CsRb₄GeO₃N₂H₃ [P1̄] by B3LYP => enthalpy of formation -1.0 eV/atom
LiBC (lithium borocarbide) [F4̄3m] by r2SCAN meta-GGA => shear modulus 138 GPa, Young's modulus (Y) 341 GPa
MoVS₄F [R3m] by r2SCAN+rVV10 => enthalpy of formation -1.1 eV/atom
Fe₃O₄ (iron(II,III) oxide) [Imma], double counting: following, bands: pbesol, kelvin: 600 by PBEsol+DMFT at 600 K => proportion of states on the magnetic ions at that gap's poorer edge 72 %
Cu3VO4 [I-42m], (213) surface by r2SCAN meta-GGA (remark: perhaps lowered by a distortion) => γ_surf 0.5 J m-2
Mo₂LaO₆ [Pc] by r2SCAN+U => average volume per atom 13 Å³ per atom
HfAuBiTe₄ [Pmn2₁] by r2SCAN+rVV10 => magnetization M 0.0 μ_B/atom
InVO₄ (indium vanadate) [I4₁/a] by r2SCAN meta-GGA => clamped-ion permittivity ε_∞ computed with the r2SCAN functional 5.31
Cu₂AgAsO₄ [P1̄] by r2SCAN+rVV10 => average volume per atom 13 Å³ per atom
Zr₂As₂Te [P3̄m1] by r2SCAN+rVV10 => mass per unit volume 6.55 g cm⁻³, energy above the convex hull of competing phases 32 meV per atom, atomization energy per atom 5.25 eV/atom, total density of states (TDOS) at E_F 0.31 per eV per atom
Mn₆ZnO₇(145̄0) [R3] by r2SCAN+U => γ_surf 1.1 J m-2
Ag2GaBO4 [P-1] by r2SCAN meta-GGA => enthalpy of formation -1.5 eV/atom